Crystal	Space group	Method	Volume [Å3/atom]
Al3F18GdLa2	Immm	SevenNet-0 (machine-learned potential)	17.5